First-principles data

Crystal; System; Theory; Remark; Reverse energy barrier [eV]
an O vacancy near the interface of HfO2/SiO2 on Si(110); 0.4 Å into the amorphous SiO2 from interface 3, the second interface of SiO2 with HfO2, total charge 0, reaction: Si-Si + H2 → Si-H + H-Si; HISS; "one path at one site in one model; not checked against measurements"; 2.80